Relaxed structures from a DFT study of BH2 adsorbed on Ir(211) precovered with 3.7 B per nm²

They can include metastable forms and reference structures, such as a clean host or a free molecule. Learned potentials proposed many of the starting structures, and made any amorphous part.

A slab (B5H2Ir72), relaxed in rev-vdW-DF2 with the first 36 atoms held:
79
Lattice="10.5678 0 0 -2.1136 10.3543 0 0 0 25" pbc="T T F"
Ir 9.511 0.863 6
Ir 7.397 2.589 6
Ir 5.284 4.314 6
Ir 3.17 6.04 6
Ir 1.057 7.766 6
Ir -1.057 9.492 6
Ir 3.523 0 6.788
Ir 1.409 1.726 6.788
Ir -0.705 3.451 6.788
Ir 7.75 5.177 6.788
Ir 5.636 6.903 6.788
Ir 3.523 8.629 6.788
Ir 5.988 0.863 7.575
Ir 3.875 2.589 7.575
Ir 1.761 4.314 7.575
Ir -0.352 6.04 7.575
Ir 8.102 7.766 7.575
Ir 5.988 9.492 7.575
Ir 0 0 8.363
Ir 8.454 1.726 8.363
Ir 6.341 3.451 8.363
Ir 4.227 5.177 8.363
Ir 2.114 6.903 8.363
Ir 0 8.629 8.363
Ir 2.466 0.863 9.151
Ir 0.352 2.589 9.151
Ir 8.806 4.314 9.151
Ir 6.693 6.04 9.151
Ir 4.579 7.766 9.151
Ir 2.466 9.492 9.151
Ir 7.045 0 9.938
Ir 4.932 1.726 9.938
Ir 2.818 3.451 9.938
Ir 0.705 5.177 9.938
Ir -1.409 6.903 9.938
Ir 7.045 8.629 9.938
Ir 9.497 0.845 10.7
Ir 7.382 2.569 10.7
Ir 5.273 4.293 10.682
Ir 3.156 6.018 10.698
Ir 1.039 7.751 10.695
Ir -1.074 9.471 10.691
Ir 1.393 1.705 11.461
Ir 9.833 3.422 11.489
Ir 7.738 5.152 11.466
Ir 5.613 6.876 11.468
Ir 3.486 8.589 11.497
Ir 1.392 10.331 11.468
Ir 5.977 0.853 12.241
Ir 3.888 2.602 12.246
Ir 1.762 4.313 12.245
Ir -0.353 6.04 12.236
Ir 5.98 9.479 12.239
Ir 8.104 7.77 12.258
Ir 6.354 3.509 13.148
Ir 4.266 5.18 13.142
Ir 0.01 8.689 13.147
Ir 0.059 0.023 13.158
Ir 8.511 1.795 13.217
Ir 2.162 6.942 13.21
Ir 2.461 0.871 13.781
Ir 0.4 2.61 13.81
Ir 8.833 4.37 13.831
Ir 6.682 6.022 13.774
Ir 4.62 7.775 13.828
Ir 2.469 9.541 13.827
B 9.115 0.25 14.548
B 0.54 7.24 14.531
Ir 4.851 1.721 14.557
B 6.883 2.088 14.553
Ir 2.796 3.411 14.587
Ir 9.075 6.89 14.562
Ir 7.042 8.543 14.561
Ir 4.912 10.338 14.602
Ir 0.727 5.135 14.652
B 2.982 5.646 14.75
H 3.203 5.97 15.976
B 2.309 4.842 16.112
H 2.281 4.745 17.302

A slab (B5H2Ir72), relaxed in rev-vdW-DF2 with the first 36 atoms held:
79
Lattice="10.5678 0 0 -2.1136 10.3543 0 0 0 25" pbc="T T F"
Ir 9.511 0.863 6
Ir 7.397 2.589 6
Ir 5.284 4.314 6
Ir 3.17 6.04 6
Ir 1.057 7.766 6
Ir -1.057 9.492 6
Ir 3.523 0 6.788
Ir 1.409 1.726 6.788
Ir -0.705 3.451 6.788
Ir 7.75 5.177 6.788
Ir 5.636 6.903 6.788
Ir 3.523 8.629 6.788
Ir 5.988 0.863 7.575
Ir 3.875 2.589 7.575
Ir 1.761 4.314 7.575
Ir -0.352 6.04 7.575
Ir 8.102 7.766 7.575
Ir 5.988 9.492 7.575
Ir 0 0 8.363
Ir 8.454 1.726 8.363
Ir 6.341 3.451 8.363
Ir 4.227 5.177 8.363
Ir 2.114 6.903 8.363
Ir 0 8.629 8.363
Ir 2.466 0.863 9.151
Ir 0.352 2.589 9.151
Ir 8.806 4.314 9.151
Ir 6.693 6.04 9.151
Ir 4.579 7.766 9.151
Ir 2.466 9.492 9.151
Ir 7.045 0 9.938
Ir 4.932 1.726 9.938
Ir 2.818 3.451 9.938
Ir 0.705 5.177 9.938
Ir -1.409 6.903 9.938
Ir 7.045 8.629 9.938
Ir 9.499 0.841 10.699
Ir 7.381 2.567 10.697
Ir 5.268 4.295 10.691
Ir 3.153 6.02 10.697
Ir 1.037 7.749 10.699
Ir -1.07 9.475 10.689
Ir 1.398 1.707 11.482
Ir 9.836 3.415 11.482
Ir 7.728 5.15 11.462
Ir 5.614 6.876 11.462
Ir 3.492 8.594 11.482
Ir 1.393 10.34 11.482
Ir 3.88 2.594 12.249
Ir -0.363 6.027 12.235
Ir 5.978 9.479 12.235
Ir 5.966 0.858 12.25
Ir 1.761 4.291 12.25
Ir 8.102 7.765 12.253
Ir 0.053 0.016 13.146
Ir 0.005 8.684 13.146
Ir 8.509 1.784 13.196
Ir 6.338 3.493 13.153
Ir 4.268 5.183 13.154
Ir 2.16 6.968 13.196
Ir 0.36 2.622 13.806
Ir 8.812 4.361 13.824
Ir 6.678 6.022 13.77
Ir 4.624 7.781 13.824
Ir 2.497 9.506 13.806
Ir 2.431 0.82 13.891
B 9.136 0.251 14.555
Ir 4.938 1.681 14.62
B 6.963 2.11 14.564
Ir 2.773 3.449 14.62
Ir 0.672 5.185 14.598
B 2.789 5.519 14.564
Ir 9.07 6.884 14.555
B 0.532 7.276 14.555
Ir 7.044 8.538 14.555
Ir 4.946 10.324 14.598
B 3.111 1.653 15.657
H 4.244 1.311 16.27
H 2.55 2.692 16.272

A slab (B5H2Ir72), relaxed in rev-vdW-DF2 with the first 36 atoms held:
79
Lattice="10.5678 0 0 -2.1136 10.3543 0 0 0 25" pbc="T T F"
Ir 9.511 0.863 6
Ir 7.397 2.589 6
Ir 5.284 4.314 6
Ir 3.17 6.04 6
Ir 1.057 7.766 6
Ir -1.057 9.492 6
Ir 3.523 0 6.788
Ir 1.409 1.726 6.788
Ir -0.705 3.451 6.788
Ir 7.75 5.177 6.788
Ir 5.636 6.903 6.788
Ir 3.523 8.629 6.788
Ir 5.988 0.863 7.575
Ir 3.875 2.589 7.575
Ir 1.761 4.314 7.575
Ir -0.352 6.04 7.575
Ir 8.102 7.766 7.575
Ir 5.988 9.492 7.575
Ir 0 0 8.363
Ir 8.454 1.726 8.363
Ir 6.341 3.451 8.363
Ir 4.227 5.177 8.363
Ir 2.114 6.903 8.363
Ir 0 8.629 8.363
Ir 2.466 0.863 9.151
Ir 0.352 2.589 9.151
Ir 8.806 4.314 9.151
Ir 6.693 6.04 9.151
Ir 4.579 7.766 9.151
Ir 2.466 9.492 9.151
Ir 7.045 0 9.938
Ir 4.932 1.726 9.938
Ir 2.818 3.451 9.938
Ir 0.705 5.177 9.938
Ir -1.409 6.903 9.938
Ir 7.045 8.629 9.938
Ir 9.496 0.842 10.696
Ir 7.391 2.582 10.687
Ir 5.262 4.292 10.69
Ir 3.155 6.019 10.696
Ir 1.039 7.746 10.7
Ir -1.069 9.47 10.698
Ir 1.389 1.698 11.471
Ir 9.831 3.412 11.488
Ir 7.726 5.152 11.46
Ir 5.61 6.882 11.466
Ir 3.487 8.591 11.487
Ir 1.402 10.326 11.47
Ir 5.986 0.869 12.225
Ir 1.745 4.307 12.243
Ir -0.36 6.035 12.239
Ir 5.974 9.478 12.235
Ir 3.872 2.584 12.258
Ir 8.105 7.769 12.259
Ir 0.035 0.018 13.14
Ir 6.346 3.505 13.147
Ir 4.274 5.194 13.146
Ir 8.501 1.784 13.217
Ir 2.134 6.954 13.183
Ir -0.007 8.647 13.2
Ir 2.438 0.864 13.798
Ir 0.391 2.611 13.823
Ir 8.814 4.358 13.815
Ir 6.664 6.025 13.774
Ir 4.605 7.779 13.824
Ir 2.481 9.52 13.88
B 2.762 5.452 14.54
Ir 9.073 6.852 14.531
B 9.116 0.245 14.555
Ir 4.859 1.729 14.559
B 6.885 2.088 14.556
Ir 2.812 3.383 14.556
Ir 0.664 5.192 14.583
Ir 7.034 8.538 14.557
Ir 4.905 10.336 14.597
B 0.596 7.349 14.818
B 0.845 9.132 15.171
H 1.046 7.95 15.881
H 0.348 9.775 16.064

A slab (B5H2Ir72), relaxed in rev-vdW-DF2 with the first 36 atoms held:
79
Lattice="10.5678 0 0 -2.1136 10.3543 0 0 0 25" pbc="T T F"
Ir 9.511 0.863 6
Ir 7.397 2.589 6
Ir 5.284 4.314 6
Ir 3.17 6.04 6
Ir 1.057 7.766 6
Ir -1.057 9.492 6
Ir 3.523 0 6.788
Ir 1.409 1.726 6.788
Ir -0.705 3.451 6.788
Ir 7.75 5.177 6.788
Ir 5.636 6.903 6.788
Ir 3.523 8.629 6.788
Ir 5.988 0.863 7.575
Ir 3.875 2.589 7.575
Ir 1.761 4.314 7.575
Ir -0.352 6.04 7.575
Ir 8.102 7.766 7.575
Ir 5.988 9.492 7.575
Ir 0 0 8.363
Ir 8.454 1.726 8.363
Ir 6.341 3.451 8.363
Ir 4.227 5.177 8.363
Ir 2.114 6.903 8.363
Ir 0 8.629 8.363
Ir 2.466 0.863 9.151
Ir 0.352 2.589 9.151
Ir 8.806 4.314 9.151
Ir 6.693 6.04 9.151
Ir 4.579 7.766 9.151
Ir 2.466 9.492 9.151
Ir 7.045 0 9.938
Ir 4.932 1.726 9.938
Ir 2.818 3.451 9.938
Ir 0.705 5.177 9.938
Ir -1.409 6.903 9.938
Ir 7.045 8.629 9.938
Ir 9.496 0.839 10.7
Ir 7.379 2.566 10.699
Ir 5.266 4.295 10.693
Ir 3.156 6.02 10.698
Ir 1.039 7.746 10.701
Ir -1.071 9.473 10.69
Ir 1.395 1.708 11.477
Ir 9.835 3.411 11.489
Ir 7.73 5.15 11.464
Ir 5.618 6.88 11.462
Ir 3.492 8.595 11.487
Ir 1.402 10.339 11.471
Ir 1.752 4.295 12.228
Ir -0.364 6.025 12.238
Ir 5.974 9.482 12.242
Ir 5.96 0.861 12.261
Ir 3.876 2.594 12.264
Ir 8.106 7.767 12.255
Ir 0.058 0.015 13.15
Ir 8.512 1.782 13.201
Ir 6.33 3.497 13.152
Ir 4.274 5.181 13.159
Ir 2.167 6.959 13.196
Ir 0.008 8.685 13.152
Ir 0.37 2.623 13.812
Ir 8.816 4.359 13.823
Ir 6.684 6.021 13.775
Ir 4.625 7.774 13.823
Ir 2.494 9.505 13.81
Ir 2.443 0.826 13.852
B 6.921 2.079 14.516
B 0.539 7.261 14.547
B 9.139 0.252 14.561
Ir 2.785 3.404 14.584
Ir 0.704 5.164 14.598
B 2.794 5.484 14.582
Ir 9.079 6.876 14.557
Ir 7.05 8.536 14.555
Ir 4.949 10.31 14.602
Ir 4.885 1.665 14.684
B 3.029 1.669 15.752
H 4.943 1.509 16.28
H 2.648 1.376 16.85

A slab (B5H2Ir72), relaxed in rev-vdW-DF2 with the first 36 atoms held:
79
Lattice="10.5678 0 0 -2.1136 10.3543 0 0 0 25" pbc="T T F"
Ir 9.511 0.863 6
Ir 7.397 2.589 6
Ir 5.284 4.314 6
Ir 3.17 6.04 6
Ir 1.057 7.766 6
Ir -1.057 9.492 6
Ir 3.523 0 6.788
Ir 1.409 1.726 6.788
Ir -0.705 3.451 6.788
Ir 7.75 5.177 6.788
Ir 5.636 6.903 6.788
Ir 3.523 8.629 6.788
Ir 5.988 0.863 7.575
Ir 3.875 2.589 7.575
Ir 1.761 4.314 7.575
Ir -0.352 6.04 7.575
Ir 8.102 7.766 7.575
Ir 5.988 9.492 7.575
Ir 0 0 8.363
Ir 8.454 1.726 8.363
Ir 6.341 3.451 8.363
Ir 4.227 5.177 8.363
Ir 2.114 6.903 8.363
Ir 0 8.629 8.363
Ir 2.466 0.863 9.151
Ir 0.352 2.589 9.151
Ir 8.806 4.314 9.151
Ir 6.693 6.04 9.151
Ir 4.579 7.766 9.151
Ir 2.466 9.492 9.151
Ir 7.045 0 9.938
Ir 4.932 1.726 9.938
Ir 2.818 3.451 9.938
Ir 0.705 5.177 9.938
Ir -1.409 6.903 9.938
Ir 7.045 8.629 9.938
Ir 9.501 0.841 10.7
Ir 7.383 2.562 10.694
Ir 5.27 4.291 10.693
Ir 3.155 6.021 10.692
Ir 1.038 7.746 10.698
Ir -1.076 9.467 10.692
Ir 1.389 1.704 11.467
Ir 9.83 3.411 11.489
Ir 7.719 5.138 11.474
Ir 5.613 6.881 11.463
Ir 3.494 8.594 11.485
Ir 1.389 10.327 11.465
Ir 5.98 0.862 12.239
Ir 1.752 4.306 12.236
Ir -0.364 6.034 12.234
Ir 5.976 9.489 12.241
Ir 3.874 2.596 12.253
Ir 8.099 7.767 12.257
Ir 0.049 0.027 13.141
Ir 4.269 5.203 13.13
Ir 8.481 1.808 13.226
Ir 6.351 3.507 13.236
Ir 2.16 6.963 13.197
Ir 0.007 8.695 13.155
Ir 2.466 0.86 13.788
Ir 0.39 2.609 13.825
Ir 8.839 4.374 13.817
Ir 6.681 6.044 13.782
Ir 4.618 7.781 13.825
Ir 2.477 9.522 13.816
B 9.117 0.269 14.542
Ir 4.87 1.716 14.534
Ir 2.8 3.384 14.553
Ir 0.695 5.171 14.603
B 2.791 5.448 14.554
Ir 9.081 6.9 14.56
B 0.545 7.271 14.552
Ir 7.036 8.558 14.556
Ir 4.902 10.347 14.572
B 7.021 2.119 14.831
B 5.975 3.369 15.386
H 7.201 2.817 15.902
H 5.763 4.165 16.248

A slab (B5H2Ir72), relaxed in rev-vdW-DF2 with the first 36 atoms held:
79
Lattice="10.5678 0 0 -2.1136 10.3543 0 0 0 25" pbc="T T F"
Ir 9.511 0.863 6
Ir 7.397 2.589 6
Ir 5.284 4.314 6
Ir 3.17 6.04 6
Ir 1.057 7.766 6
Ir -1.057 9.492 6
Ir 3.523 0 6.788
Ir 1.409 1.726 6.788
Ir -0.705 3.451 6.788
Ir 7.75 5.177 6.788
Ir 5.636 6.903 6.788
Ir 3.523 8.629 6.788
Ir 5.988 0.863 7.575
Ir 3.875 2.589 7.575
Ir 1.761 4.314 7.575
Ir -0.352 6.04 7.575
Ir 8.102 7.766 7.575
Ir 5.988 9.492 7.575
Ir 0 0 8.363
Ir 8.454 1.726 8.363
Ir 6.341 3.451 8.363
Ir 4.227 5.177 8.363
Ir 2.114 6.903 8.363
Ir 0 8.629 8.363
Ir 2.466 0.863 9.151
Ir 0.352 2.589 9.151
Ir 8.806 4.314 9.151
Ir 6.693 6.04 9.151
Ir 4.579 7.766 9.151
Ir 2.466 9.492 9.151
Ir 7.045 0 9.938
Ir 4.932 1.726 9.938
Ir 2.818 3.451 9.938
Ir 0.705 5.177 9.938
Ir -1.409 6.903 9.938
Ir 7.045 8.629 9.938
Ir 9.496 0.841 10.701
Ir 7.381 2.571 10.697
Ir 5.268 4.293 10.693
Ir 3.152 6.017 10.699
Ir 1.037 7.746 10.7
Ir -1.072 9.474 10.69
Ir 1.395 1.715 11.471
Ir 9.837 3.415 11.487
Ir 7.732 5.154 11.462
Ir 5.613 6.878 11.464
Ir 3.489 8.593 11.489
Ir 1.395 10.337 11.477
Ir 5.972 0.85 12.227
Ir -0.358 6.024 12.242
Ir 5.976 9.477 12.238
Ir 3.88 2.59 12.265
Ir 1.765 4.286 12.26
Ir 8.102 7.77 12.255
Ir 0.054 0.019 13.152
Ir 8.499 1.789 13.195
Ir 6.336 3.498 13.159
Ir 4.275 5.175 13.152
Ir 2.157 6.971 13.201
Ir 0.003 8.688 13.15
Ir 0.36 2.619 13.811
Ir 8.806 4.361 13.823
Ir 6.677 6.028 13.775
Ir 4.621 7.784 13.823
Ir 2.496 9.516 13.812
Ir 2.434 0.833 13.853
B 9.12 0.255 14.546
B 2.768 5.471 14.516
Ir 4.892 1.683 14.584
B 6.929 2.109 14.582
Ir 0.659 5.185 14.601
Ir 9.068 6.889 14.555
B 0.532 7.279 14.56
Ir 7.035 8.545 14.557
Ir 4.919 10.352 14.599
Ir 2.769 3.393 14.682
B 3.145 1.573 15.753
H 2.603 3.411 16.279
H 2.934 1.143 16.852
